Relaxed structures from a DFT study of AlH(CH3) adsorbed on Al/Sc-terminated Al3Sc(111) precovered with 2.5 Me-amd per nm²

They can include metastable forms and reference structures, such as a clean host or a free molecule. Learned potentials proposed many of the starting structures, and made any amorphous part.

A slab (Al85C21H49N10Sc28), relaxed in rev-vdW-DF2 with the first 56 atoms held:
193
Lattice="15.3199 0 0 -7.66 13.2674 0 0 0 25" pbc="T T F"
Sc 0 0 6
Al 7.66 0 6
Al 2.736 0.948 6
Al 10.396 0.948 6
Sc 5.471 1.895 6
Al 13.131 1.895 6
Al 0.547 2.843 6
Al 8.207 2.843 6
Al 3.283 3.791 6
Sc 10.943 3.791 6
Al -1.641 4.738 6
Al 6.019 4.738 6
Sc 1.094 5.686 6
Al 8.754 5.686 6
Al -3.83 6.634 6
Al 3.83 6.634 6
Al -1.094 7.581 6
Sc 6.566 7.581 6
Al 1.641 8.529 6
Al 9.301 8.529 6
Sc -3.283 9.477 6
Al 4.377 9.477 6
Al -0.547 10.424 6
Al 7.113 10.424 6
Al -5.471 11.372 6
Sc 2.189 11.372 6
Al -2.736 12.32 6
Al 4.924 12.32 6
Al 6.019 0.316 8.364
Al 13.678 0.316 8.364
Al 1.094 1.264 8.364
Sc 8.754 1.264 8.364
Al 3.83 2.211 8.364
Al 11.49 2.211 8.364
Sc -1.094 3.159 8.364
Al 6.566 3.159 8.364
Al 1.641 4.107 8.364
Al 9.301 4.107 8.364
Sc 4.377 5.054 8.364
Al 12.037 5.054 8.364
Al -0.547 6.002 8.364
Al 7.113 6.002 8.364
Al 2.189 6.95 8.364
Sc 9.848 6.95 8.364
Al -2.736 7.897 8.364
Al 4.924 7.897 8.364
Sc 0 8.845 8.364
Al 7.66 8.845 8.364
Al -4.924 9.793 8.364
Al 2.736 9.793 8.364
Al -2.189 10.74 8.364
Sc 5.471 10.74 8.364
Al 0.547 11.688 8.364
Al 8.207 11.688 8.364
Sc -4.377 12.636 8.364
Al 3.283 12.636 8.364
Al 4.33 0.592 10.748
Al -0.543 1.56 10.732
Al 7.081 1.562 10.71
Sc 2.18 2.548 10.728
Al 12.541 3.463 10.709
Al 2.73 5.396 10.701
Sc -2.145 6.331 10.709
Al 8.177 7.262 10.74
Al -4.341 8.204 10.742
Sc 3.313 8.233 10.743
Al 1.098 10.104 10.671
Al 3.848 11.084 10.68
Al 1.607 12.972 10.678
Al 9.808 2.466 10.832
Al 4.925 3.535 10.761
Al -0.036 4.367 10.828
Sc 7.688 4.423 10.768
Al 10.38 5.426 10.805
Al 5.502 6.327 10.77
Al 0.546 7.302 10.791
Al -1.642 9.17 10.764
Sc 8.739 10.089 10.785
Al -3.854 11.073 10.787
Sc -1.098 11.97 10.828
Al 6.567 12.026 10.758
Al -6.022 12.96 10.779
Sc 12.028 0.611 10.864
Al 6.004 9.217 10.87
Sc 2.174 11.432 12.897
Al 13.271 2.004 13.013
Al 3.34 3.803 13.046
Al 3.846 6.498 12.998
Al -3.758 6.662 13.045
Al 9.393 8.329 13.018
Al 1.645 8.692 13.01
Al 7.688 0.057 13.121
Al 2.714 0.954 13.15
Sc 5.417 1.891 13.066
Al 8.062 2.782 13.112
Al -1.77 4.707 13.069
Sc 1.11 5.697 13.139
Al -5.451 11.421 13.13
Sc 10.855 3.786 13.159
Al 6.092 4.799 13.218
Al -1.054 7.623 13.248
Sc 6.534 7.663 13.248
Al 4.307 9.622 13.217
Al 7.048 10.513 13.216
Al -2.829 12.372 13.2
Sc 0.005 0.014 13.261
Al 0.544 2.843 13.307
Sc -3.268 9.501 13.268
Al 10.326 0.896 13.368
Al 8.698 5.707 13.369
Al -0.493 10.422 13.437
Al 4.88 12.291 13.532
N 10.422 2.301 14.73
N 0.548 4.22 14.706
N -0.264 6.548 14.685
C 9.19 3.159 14.836
N 9.552 4.613 14.765
C -0.66 5.106 14.779
N 4.878 8.664 14.946
N 7.085 9.406 14.958
H 5.441 1.865 15.103
Al 4.912 3.463 15.205
H 2.841 8.228 15.193
H 8.994 10.242 15.231
N -2.703 9.566 15.425
N -0.673 10.658 15.38
H 1.045 11.848 15.405
H -4.492 8.506 15.508
N 5.094 12.337 15.489
N 7.289 13.095 15.471
H 1.679 0.259 15.584
C 6.056 8.796 15.591
H 3.342 11.217 15.58
H 12.126 1.542 15.701
H 0.435 8.256 15.689
H 2.05 3.191 15.755
H 10.208 6.329 15.778
C 3.776 8.123 15.758
C 8.26 9.657 15.803
H -2.469 5.412 15.929
C 0.124 7.226 15.929
H 7.996 1.77 16.008
C 11.195 2.074 15.957
H -1.829 3.744 15.981
C 1.259 3.932 15.957
C -1.549 4.808 15.981
C 9.855 5.314 16.019
H 3.907 7.053 15.988
C 8.352 2.811 16.058
H 7.473 3.471 16.11
H 8.748 8.723 16.122
C -1.682 10.115 16.078
C 0.416 11.286 16.117
C 6.199 12.74 16.146
C -3.75 8.921 16.207
C 0.821 0.143 16.263
C 3.991 11.786 16.267
H 1.749 4.818 16.395
H 0.967 6.731 16.443
H 11.479 3.011 16.46
H 10.645 4.826 16.613
H -0.717 7.29 16.645
H 1.061 10.55 16.636
H 10.64 1.456 16.687
H 0.589 3.499 16.723
H 8.959 5.412 16.663
H 3.663 8.693 16.696
H 7.983 10.246 16.694
H 3.367 12.562 16.748
H 0.721 1.091 16.823
H -3.373 8.07 16.806
H -1.052 5.028 16.944
H -4.279 9.625 16.876
H 0.058 12.022 16.858
H 8.92 2.942 16.997
C 6.224 8.262 16.993
H 4.33 11.082 17.047
H -6.58 12.607 16.978
C 4.658 4.119 17.058
H 4.138 5.088 17.086
H 5.568 7.407 17.179
H 7.253 7.941 17.18
H 4.059 3.404 17.645
H 5.627 4.241 17.569
C -1.625 10.154 17.586
H 5.979 9.044 17.736
C 6.173 12.787 17.66
H -0.628 9.868 17.949
H -1.817 11.179 17.943
H 14.51 0.291 18.044
H 5.164 13 18.033
H -2.361 9.493 18.051
H 6.491 11.825 18.099

A slab (Al85C21H49N10Sc28), relaxed in rev-vdW-DF2 with the first 56 atoms held:
193
Lattice="15.3199 0 0 -7.66 13.2674 0 0 0 25" pbc="T T F"
Sc 0 0 6
Al 7.66 0 6
Al 2.736 0.948 6
Al 10.396 0.948 6
Sc 5.471 1.895 6
Al 13.131 1.895 6
Al 0.547 2.843 6
Al 8.207 2.843 6
Al 3.283 3.791 6
Sc 10.943 3.791 6
Al -1.641 4.738 6
Al 6.019 4.738 6
Sc 1.094 5.686 6
Al 8.754 5.686 6
Al -3.83 6.634 6
Al 3.83 6.634 6
Al -1.094 7.581 6
Sc 6.566 7.581 6
Al 1.641 8.529 6
Al 9.301 8.529 6
Sc -3.283 9.477 6
Al 4.377 9.477 6
Al -0.547 10.424 6
Al 7.113 10.424 6
Al -5.471 11.372 6
Sc 2.189 11.372 6
Al -2.736 12.32 6
Al 4.924 12.32 6
Al 6.019 0.316 8.364
Al 13.678 0.316 8.364
Al 1.094 1.264 8.364
Sc 8.754 1.264 8.364
Al 3.83 2.211 8.364
Al 11.49 2.211 8.364
Sc -1.094 3.159 8.364
Al 6.566 3.159 8.364
Al 1.641 4.107 8.364
Al 9.301 4.107 8.364
Sc 4.377 5.054 8.364
Al 12.037 5.054 8.364
Al -0.547 6.002 8.364
Al 7.113 6.002 8.364
Al 2.189 6.95 8.364
Sc 9.848 6.95 8.364
Al -2.736 7.897 8.364
Al 4.924 7.897 8.364
Sc 0 8.845 8.364
Al 7.66 8.845 8.364
Al -4.924 9.793 8.364
Al 2.736 9.793 8.364
Al -2.189 10.74 8.364
Sc 5.471 10.74 8.364
Al 0.547 11.688 8.364
Al 8.207 11.688 8.364
Sc -4.377 12.636 8.364
Al 3.283 12.636 8.364
Al 4.33 0.619 10.738
Al -0.56 1.581 10.693
Al 7.08 1.564 10.714
Al 4.918 3.541 10.741
Al 12.541 3.461 10.706
Al 2.735 5.394 10.711
Sc -2.134 6.327 10.704
Al 8.183 7.271 10.734
Al -4.338 8.2 10.724
Sc 3.329 8.235 10.724
Al -1.636 9.173 10.734
Al 1.09 10.113 10.734
Al 3.8 11.092 10.745
Al 6.562 12.018 10.708
Al -5.979 12.948 10.738
Al 1.591 12.946 10.749
Sc 2.177 2.526 10.757
Al 9.801 2.47 10.829
Al -0.026 4.364 10.825
Sc 7.686 4.433 10.755
Al 10.384 5.421 10.788
Al 5.5 6.325 10.769
Al 0.551 7.317 10.799
Sc 8.753 10.099 10.797
Al -3.854 11.058 10.763
Sc -1.146 11.995 10.839
Sc 12.013 0.609 10.868
Al 6.018 9.23 10.87
Sc 0.05 0.03 12.976
Sc 5.408 1.929 13.04
Al 13.301 1.964 13.037
Al 3.323 3.821 13.02
Al 3.847 6.521 13.022
Al -3.76 6.646 13.005
Al 9.414 8.325 13.009
Al 1.701 8.619 13.012
Al 7.644 0.101 13.125
Al 8.053 2.809 13.098
Sc 10.867 3.8 13.149
Al -1.755 4.686 13.061
Al -0.517 10.271 13.098
Al -5.421 11.463 13.133
Al 6.102 4.839 13.174
Sc 1.101 5.681 13.154
Sc 6.562 7.681 13.23
Sc -3.27 9.484 13.223
Al 4.38 9.613 13.181
Sc 2.169 11.426 13.235
Al 2.744 0.926 13.265
Al 10.301 0.96 13.282
Al -1.066 7.592 13.271
Al 7.12 10.565 13.265
Al 0.556 2.797 13.356
Al 8.707 5.715 13.356
Al 4.969 12.335 13.458
Al -2.708 12.36 13.654
N 10.405 2.3 14.7
N 0.553 4.203 14.729
N -0.268 6.53 14.704
C 9.175 3.162 14.822
N 9.541 4.613 14.755
C -0.658 5.088 14.784
H 5.435 2.022 15.041
N 4.937 8.75 14.956
N 7.182 9.385 14.956
Al 4.888 3.594 15.148
H 9.139 10.118 15.218
H 2.88 8.496 15.26
N -3.167 9.732 15.443
N 2.66 11.577 15.411
N 4.851 12.319 15.422
H -3.507 7.671 15.469
H 0.602 11.175 15.502
H 6.718 13.262 15.531
C 6.132 8.801 15.583
N -2.441 11.94 15.566
H 12.129 1.58 15.658
H 0.348 8.263 15.72
H 6.351 0.407 15.799
H 2.081 3.231 15.794
H 10.103 6.353 15.779
C 3.819 8.269 15.782
C 8.396 9.531 15.776
C 11.161 2.031 15.926
H -1.864 3.717 15.945
H -2.478 5.394 15.919
C 0.209 7.189 15.927
H 8.049 1.745 16.009
C 1.198 3.857 16.002
C -1.568 4.777 15.968
C 9.843 5.309 16.011
H 3.855 7.179 15.952
H 8.855 8.557 16.012
C 8.357 2.8 16.053
H 7.452 3.423 16.111
C 3.77 11.875 16.084
C -3.412 8.497 16.187
C -2.826 10.798 16.164
C 1.466 11.244 16.186
C 6.031 12.701 16.189
H 1.178 6.792 16.281
C -1.878 12.98 16.427
H 11.369 2.946 16.503
H 10.632 1.322 16.592
H 1.545 4.738 16.567
H 10.693 4.873 16.563
H 6.592 11.833 16.582
H 0.527 3.269 16.658
H 8.969 5.326 16.691
H 8.178 10.071 16.714
H 1.543 10.267 16.703
H -0.517 7.1 16.757
H -4.346 8.524 16.78
H 3.795 8.793 16.752
H 5.007 0.311 16.943
H -1.078 4.967 16.942
H -2.58 8.243 16.868
H 1.22 12.022 16.932
H 13.45 0.103 17.033
H 8.927 2.951 16.988
C 4.647 4.237 17.007
H 4.038 5.153 17.048
C 6.289 8.199 16.958
H 5.64 7.326 17.084
H 7.319 7.881 17.144
H -1.19 12.564 17.181
H 5.619 4.455 17.481
H 4.14 3.474 17.621
C 3.841 11.729 17.588
H 6.019 8.934 17.739
C -2.847 10.733 17.677
H 4.827 11.362 17.901
H -3.608 10.029 18.032
H 3.079 11.043 17.971
H -1.875 10.391 18.073
H -3.057 11.714 18.116
H 3.69 12.704 18.084

A slab (Al85C21H49N10Sc28), relaxed in rev-vdW-DF2 with the first 56 atoms held:
193
Lattice="15.3199 0 0 -7.66 13.2674 0 0 0 25" pbc="T T F"
Sc 0 0 6
Al 7.66 0 6
Al 2.736 0.948 6
Al 10.396 0.948 6
Sc 5.471 1.895 6
Al 13.131 1.895 6
Al 0.547 2.843 6
Al 8.207 2.843 6
Al 3.283 3.791 6
Sc 10.943 3.791 6
Al -1.641 4.738 6
Al 6.019 4.738 6
Sc 1.094 5.686 6
Al 8.754 5.686 6
Al -3.83 6.634 6
Al 3.83 6.634 6
Al -1.094 7.581 6
Sc 6.566 7.581 6
Al 1.641 8.529 6
Al 9.301 8.529 6
Sc -3.283 9.477 6
Al 4.377 9.477 6
Al -0.547 10.424 6
Al 7.113 10.424 6
Al -5.471 11.372 6
Sc 2.189 11.372 6
Al -2.736 12.32 6
Al 4.924 12.32 6
Al 6.019 0.316 8.364
Al 13.678 0.316 8.364
Al 1.094 1.264 8.364
Sc 8.754 1.264 8.364
Al 3.83 2.211 8.364
Al 11.49 2.211 8.364
Sc -1.094 3.159 8.364
Al 6.566 3.159 8.364
Al 1.641 4.107 8.364
Al 9.301 4.107 8.364
Sc 4.377 5.054 8.364
Al 12.037 5.054 8.364
Al -0.547 6.002 8.364
Al 7.113 6.002 8.364
Al 2.189 6.95 8.364
Sc 9.848 6.95 8.364
Al -2.736 7.897 8.364
Al 4.924 7.897 8.364
Sc 0 8.845 8.364
Al 7.66 8.845 8.364
Al -4.924 9.793 8.364
Al 2.736 9.793 8.364
Al -2.189 10.74 8.364
Sc 5.471 10.74 8.364
Al 0.547 11.688 8.364
Al 8.207 11.688 8.364
Sc -4.377 12.636 8.364
Al 3.283 12.636 8.364
Sc 12.065 0.645 10.748
Al 7.121 1.587 10.717
Sc 2.238 2.541 10.713
Al 12.542 3.495 10.727
Al 0.053 4.43 10.743
Sc 7.701 4.437 10.731
Al 2.751 5.397 10.745
Al 5.47 6.335 10.731
Al -4.376 8.208 10.717
Sc 3.275 8.224 10.717
Al -1.625 9.174 10.712
Al 6.001 9.15 10.735
Al 1.051 10.086 10.742
Al 3.82 11.048 10.723
Al -3.861 11.07 10.68
Sc -1.113 12.019 10.735
Al -6.067 12.945 10.706
Al 1.649 12.981 10.722
Al 4.336 0.572 10.827
Al -0.56 1.644 10.796
Al 9.87 2.508 10.788
Al 4.928 3.525 10.784
Al 0.539 7.269 10.765
Al 8.186 7.294 10.755
Al 6.528 11.952 10.823
Al 10.401 5.436 10.883
Sc -2.166 6.326 10.913
Sc 8.743 10.081 10.872
Sc -3.272 9.514 12.95
Al 7.779 0.035 13.03
Al 8.218 2.716 13.024
Al 0.637 2.858 13.05
Al -1.542 4.471 13.013
Al 6.025 4.862 12.982
Al -5.326 11.452 13.047
Sc 15.23 0.014 13.147
Al 2.612 0.899 13.088
Sc 5.477 1.903 13.122
Al 3.797 6.588 13.133
Al 1.6 8.514 13.09
Al 4.363 9.517 13.14
Sc 2.118 11.35 13.054
Al 4.744 12.285 13.096
Al 10.364 0.972 13.228
Al 8.713 5.804 13.187
Sc 6.53 7.635 13.243
Al -0.628 10.456 13.151
Al 3.334 3.826 13.252
Sc 10.898 3.864 13.257
Sc 1.07 5.696 13.268
Al -3.854 6.758 13.327
Al 7.023 10.444 13.277
Al -2.754 12.279 13.336
Al 13.012 1.891 13.352
Al 9.328 8.534 13.488
Al -1.076 7.758 13.571
N 4.987 0.425 14.691
N 13.899 0.832 14.738
N 4.126 2.745 14.7
N 7.094 11.784 14.704
C 3.761 1.295 14.786
C 5.868 12.646 14.819
N 9.162 4.94 15.001
N 11.434 5.404 15.005
H 7.178 4.27 15.091
H 2.081 11.379 15.093
H -1.796 5.516 15.156
Al 2.571 9.773 15.214
N 6.984 7.769 15.436
H 1.839 4.189 15.507
N 0.684 5.937 15.455
H 4.944 7.299 15.535
N -0.725 7.768 15.526
N 9.169 8.534 15.45
H -4.303 9.499 15.566
H -1.897 9.493 15.624
H -0.751 2.559 15.725
H 4.748 4.477 15.716
C 10.308 5.063 15.681
H 8.808 11.05 15.669
H -1.05 12.775 15.671
C 8.019 4.443 15.775
C -2.663 5.376 15.813
C 5.729 0.123 15.925
C 4.587 3.407 15.927
C 7.854 11.53 15.932
C 2.895 0.958 15.995
C 14.229 1.541 15.982
H 1.975 1.565 15.987
H 4.798 11.234 16.048
C 5.036 12.309 16.049
H -5.049 13.163 15.968
C 8.086 8.092 16.111
H 4.09 12.871 16.053
C 1.419 4.926 16.21
C 0.031 6.858 16.161
C 5.798 7.424 16.219
C -4.981 8.928 16.222
H 5.538 2.996 16.308
H 8.245 3.487 16.276
H -2.533 4.406 16.322
C -1.374 8.812 16.314
H 6.102 1.025 16.437
H 7.686 5.187 16.517
H 8.09 12.454 16.483
H -0.279 1.062 16.553
H 13.351 1.635 16.65
H -2.646 6.189 16.558
H -4.41 8.063 16.61
H 7.312 10.852 16.619
H -2.542 12.814 16.645
H 3.843 3.337 16.742
H 2.266 5.354 16.778
H 5.904 6.47 16.773
H 0.775 4.364 16.913
H 5.522 8.217 16.935
H -0.651 9.43 16.875
H 3.417 1.143 16.953
H -2.12 8.412 17.027
H 5.577 12.529 16.988
H 2.933 8.073 17.148
C 2.717 9.15 17.087
H -5.23 9.589 17.072
C 10.369 4.764 17.159
H 10.671 3.716 17.328
H 9.399 4.911 17.642
C 8.145 7.981 17.62
H 1.781 9.345 17.634
H 3.521 9.688 17.614
H 11.106 5.401 17.661
C 0.096 6.82 17.671
H -0.43 5.922 18.039
H 1.134 6.742 18.019
H 7.391 7.29 18.011
H 9.133 7.642 17.954
H -0.356 7.695 18.142
H 7.964 8.964 18.088

A slab (Al85C21H49N10Sc28), relaxed in rev-vdW-DF2 with the first 56 atoms held:
193
Lattice="15.3199 0 0 -7.66 13.2674 0 0 0 25" pbc="T T F"
Sc 0 0 6
Al 7.66 0 6
Al 2.736 0.948 6
Al 10.396 0.948 6
Sc 5.471 1.895 6
Al 13.131 1.895 6
Al 0.547 2.843 6
Al 8.207 2.843 6
Al 3.283 3.791 6
Sc 10.943 3.791 6
Al -1.641 4.738 6
Al 6.019 4.738 6
Sc 1.094 5.686 6
Al 8.754 5.686 6
Al -3.83 6.634 6
Al 3.83 6.634 6
Al -1.094 7.581 6
Sc 6.566 7.581 6
Al 1.641 8.529 6
Al 9.301 8.529 6
Sc -3.283 9.477 6
Al 4.377 9.477 6
Al -0.547 10.424 6
Al 7.113 10.424 6
Al -5.471 11.372 6
Sc 2.189 11.372 6
Al -2.736 12.32 6
Al 4.924 12.32 6
Al 6.019 0.316 8.364
Al 13.678 0.316 8.364
Al 1.094 1.264 8.364
Sc 8.754 1.264 8.364
Al 3.83 2.211 8.364
Al 11.49 2.211 8.364
Sc -1.094 3.159 8.364
Al 6.566 3.159 8.364
Al 1.641 4.107 8.364
Al 9.301 4.107 8.364
Sc 4.377 5.054 8.364
Al 12.037 5.054 8.364
Al -0.547 6.002 8.364
Al 7.113 6.002 8.364
Al 2.189 6.95 8.364
Sc 9.848 6.95 8.364
Al -2.736 7.897 8.364
Al 4.924 7.897 8.364
Sc 0 8.845 8.364
Al 7.66 8.845 8.364
Al -4.924 9.793 8.364
Al 2.736 9.793 8.364
Al -2.189 10.74 8.364
Sc 5.471 10.74 8.364
Al 0.547 11.688 8.364
Al 8.207 11.688 8.364
Sc -4.377 12.636 8.364
Al 3.283 12.636 8.364
Sc 12.034 0.634 10.653
Al 7.105 1.577 10.746
Al 9.833 2.513 10.744
Al 4.953 3.414 10.673
Al -0.009 4.412 10.729
Al 10.36 5.342 10.744
Al 2.765 5.4 10.733
Al 5.424 6.295 10.715
Al 0.558 7.221 10.724
Al 8.213 7.265 10.694
Sc 3.292 8.243 10.735
Al -1.675 9.131 10.712
Al 6.028 9.194 10.667
Al 3.84 11.086 10.74
Sc -1.049 11.988 10.711
Al 4.405 0.622 10.777
Al -0.565 1.579 10.775
Sc 2.203 2.547 10.779
Al 12.584 3.468 10.793
Sc 7.625 4.417 10.84
Sc -2.218 6.292 10.839
Al -4.429 8.156 10.827
Al 1.069 10.031 10.83
Sc 8.753 10.136 10.827
Al -3.849 11.099 10.805
Al -6.043 12.973 10.797
Al 1.629 12.995 10.807
Al 6.564 12.011 10.856
Sc 6.548 7.595 12.902
Al 3.625 4.047 12.976
Al -0.899 7.603 13.035
Al 4.558 9.543 12.992
Al -2.643 12.33 13.037
Al 10.465 0.989 13.076
Al 13.074 1.914 13.094
Al 8.239 2.654 13.089
Al 0.279 2.894 13.061
Sc 1.202 5.585 13.082
Al 8.75 5.801 13.114
Sc -3.329 9.464 13.144
Al -0.639 10.34 13.072
Sc 2.205 11.355 13.136
Al 2.841 0.704 13.169
Sc 10.898 3.822 13.245
Al 9.135 8.478 13.156
Al 4.916 12.353 13.153
Sc 5.466 1.938 13.321
Al 11.412 6.627 13.278
Al 3.893 6.764 13.262
Al 1.671 8.435 13.337
Al -5.477 11.354 13.333
Al 0.014 13.25 13.292
Sc 0.008 0.05 13.375
Al -1.659 4.782 13.47
Al 6.14 4.82 13.619
Al 7.048 10.428 13.59
H 2.482 4.429 14.339
N -3.757 7.967 14.691
N 1.71 9.856 14.691
N 0.849 12.181 14.704
Al 2.266 2.635 14.792
C -4.987 8.821 14.827
N -4.646 10.278 14.757
C 0.489 10.731 14.782
N 11.328 4.025 15.413
N -1.788 4.726 15.423
H 5.479 0.237 15.527
N 5.807 2.304 15.503
H 9.262 3.672 15.503
N 6.338 4.561 15.543
N 6.846 10.621 15.542
N 7.27 12.908 15.539
H -0.344 1.737 15.615
H 0.069 5.687 15.555
H 6.951 6.55 15.648
H -2.005 7.295 15.637
H 6.038 8.692 15.552
H 9.068 0.653 15.747
H 3.297 8.91 15.691
H -4.102 12.038 15.768
C -2.983 7.72 15.911
C 2.436 9.554 15.933
C 1.387 12.831 15.909
H 9.218 7.387 16.003
H -0.664 9.329 15.956
C -0.385 10.393 15.984
C -4.342 10.989 16.007
H -1.304 10.998 15.967
C 12.447 4.288 16.083
C 9.527 8.443 16.06
H 8.637 9.076 16.125
H 2.423 12.522 16.14
C 5.652 1.053 16.247
C 6.111 3.401 16.189
C 10.13 3.7 16.185
C -0.611 5.101 16.199
C 6.951 11.794 16.194
C -0.474 0.888 16.304
C 6.632 5.751 16.335
C 6.236 9.505 16.268
H 2.825 10.457 16.434
H -2.795 8.643 16.48
H -0.047 4.229 16.568
H -3.487 7.001 16.584
H -3.481 10.568 16.553
H 10.188 2.708 16.672
H 1.807 9.001 16.656
H 5.265 9.781 16.709
H -5.212 10.998 16.692
H 6.556 0.787 16.822
H 13.858 1.016 16.783
C 2.486 2.793 16.767
H 0.76 12.633 16.797
H 4.784 1.069 16.93
H 5.749 6.121 16.89
H 0.128 10.578 16.947
H 3.343 3.454 16.977
H 9.906 4.463 16.954
H 10.108 8.579 16.991
H 0.311 0.969 17.076
H 7.458 5.596 17.051
H -0.86 5.749 17.057
H 6.876 9.096 17.07
H 2.69 1.808 17.215
H 1.606 3.215 17.276
C 12.525 4.098 17.581
C 6.239 3.386 17.695
C 6.644 11.839 17.674
H 5.572 12.052 17.835
H 11.775 3.382 17.934
H -1.804 3.733 17.878
H 7.299 3.474 17.989
H 5.838 2.472 18.14
H 5.711 4.242 18.139
H 12.354 5.051 18.111
H 6.866 10.884 18.163
H 7.214 12.626 18.179
